DFT results

r2SCAN meta-GGA gives ScAsS (C2/m) an average volume per atom of 19.8 Å3/atom.